Q: What does LAK ΔSCF on r2SCAN geometries give for an O atom (bonded to 1 Ti at 1.87 Å and 2 Zr at 2.14 to 2.25 Å; 2.0 Å into the amorphous ZrO2 from the electrode's outer plane) in a stack of amorphous ZrO2 between TiN(001) electrodes with 5.2 more O per nm² (remark: atoms' shifts narrowly missed their lab check; one small model of the interface; the shift's zero is unsure by a few tenths of an eV)?
A: The core-level O 1s binding-energy shift (relative to the mean line 3 to 5.5 Å from the metal in the amorphous ZrO2) is 0.13 eV.

Q: What does transition-state theory on r2SCAN+rVV10 give for the reaction MoCp2H2 → MoH(C5H5)2* + H* (MoCp2H2 = bis(cyclopentadienyl)dihydridomolybdenum) at a full inhibitor layer of acetic acid (bound by AcOH → C2H3O* + O* + ½ H2; 3.9 per nm²), less one molecule per cell, on clean Mo(110) (1.54 nm² supercell, gas pressure 10 Pa) (remark: not checked against measurements; a higher saddle may lie on the way; an unconfirmed saddle; the inhibitors move aside, over an unknown barrier; with estimated vibrations)?
A: The Arrhenius activation energy of the reaction from the adsorbed state (250 °C) is 0.69 eV, the log10 of the prefactor of the reaction from the adsorbed state in s⁻¹ (250 °C) is 13.1, the log10 of the rate constant of the reaction from the adsorbed state in s⁻¹ (250 °C) is 6.5, the log10 of the reverse rate constant in s⁻¹ (250 °C) is 6.6 and the log10 of the reaction probability per collision (250 °C) is 0.0.

Task: estimate the RPBE-D3//r2SCAN+rVV10 result for InCl<sub>3</sub>/Ge(100)-p(2×2), clean surface with buckled dimers (adsorbed as the whole molecule, 0.78 per square nanometre) (remark: the same calculation in r2SCAN+rVV10 missed its lab check; partly dissociated, with a bond stretched by over 18%; counts from the monomer, though the vapour can be largely dimers; at best metastable, as a reacted form is lower in r2SCAN+rVV10).
Answer: adsorption energy (negative if bound) -2.24 eV

Q: What does r2SCAN-D4//ωB97X-D3(BJ) give for an intermediate of the gas-phase ligand exchange Ir(C2H4)2Cp + AlCl3 → Ir(C2H4)2Cl + AlCpCl2 (singlet, with both the old and the new bonds) (remark: not checked against measurements)?
A: The enthalpy at 298 K relative to the separated reactants is -15.4 kJ/mol.

Task: estimate the LDA result for wurtzite Al<sub>0.75</sub>Sc<sub>0.25</sub>N doped with Be on 12.5% of cation sites and charge-compensated by vacancies on 4.17% of the N sites (zero external stress, random alloy modelled by one Al<sub>30</sub>Sc<sub>12</sub>Be<sub>6</sub>N<sub>46</sub> SQS).
Answer: static permittivity perpendicular to c (at fixed strain) 9.96 and static permittivity along c (at fixed strain) 14.38

Q: What does r2SCAN+rVV10 give for the 180° ferroelectric domain wall parallel to (010) in the polar orthorhombic (Pca2_1) phase of ZrO<sub>2</sub> (with the tetragonal pattern reversed and the polar layers in register, which is locally Pbca, strained across the polar axis by 0% along a and +1.5% along b) (remark: not checked against measurements)?
A: The wall energy is -7.2 mJ/m², the barrier for the whole wall to move one step (with oxygen staying in its cation tetrahedron) is 483.1 mJ/m², the field that removes the barrier for the whole wall to move at 0 K (with oxygen staying in its cation tetrahedron) is 28 MV/cm, the change in polarization across the wall (with oxygen staying in its cation tetrahedron) is 102.3 μC/cm² and the expansion across the wall is -3 pm.

Q: What does r2SCAN+rVV10 give for WO<sub>2</sub>Cl<sub>2</sub> on hydroxylated α-cristobalite SiO<sub>2</sub>(101) with 4.9 Q3 silanols per nm² (adsorbed as the whole molecule, 0.61 per square nanometre) (remark: this method missed its lab check)?
A: The adsorption energy (negative if bound) is -0.89 eV.

Task: estimate the rev-vdW-DF2 + harmonic transition-state theory result for near-surface H out-diffusion in Pt(111) (the most weakly bound atom of an adsorbed layer of 14.8 H atoms/nm² (7 per cell), with the others left on the surface, from its most stable site 2.15 to 4.3 Å deep to that up to 2.15 Å deep, no tunneling) (remark: not checked against measurements).
Answer: log10 of the rate constant in s⁻¹ (200 °C) 12.2, log10 of the rate constant in s⁻¹ (300 °C) 12.4 and log10 of the rate constant in s⁻¹ (400 °C) 12.5

Q: What does ωB97X-D3(BJ) give for gaseous Se(NHMe)2 (name: bis(methylamido)selenium)?
A: The Se-N distance (center to ligand) is 1.826 Å and the N-Se-N angle is 106 degrees.

Q: What does r2SCAN+rVV10 give for monoclinic (P21/c) ZrO2 with Te on 3.12% of the cation sites (stress-free, one quasi-random Zr31TeO64 cell)?
A: The effective coordination number of Te is 4.1, the mean bond length of Te is 2.032 Å, the effective coordination number of Zr is 6.7, the mean bond length of Zr is 2.143 Å, the effective coordination number of O is 3.4 and the mean bond length of O is 2.142 Å.

Q: What does DD-r2SCAN give for a substitutional Cl impurity (ClC) in diamond (C) (most stable configuration of each charge state) (remark: the spin is unsure)?
A: The lowest principal value of the elastic dipole (positive if it expands the crystal) (charge 0) is 30.0 eV, the middle principal value of the elastic dipole (positive if it expands the crystal) (charge 0) is 31.0 eV and the highest principal value of the elastic dipole (positive if it expands the crystal) (charge 0) is 44.6 eV.

Q: What does HSE06 on r2SCAN geometries give for an In atom (bonded to 6 O at 2.09 to 2.23 Å) in amorphous oxide with a metal composition of In:Ga:Zn = 4:2:3 (melt-quench model no. 5, without defects) (remark: such values missed their lab check, which had only other elements; a learned potential made the glass)?
A: The quadrupole coupling C_Q of ¹¹⁵In is -185 MHz.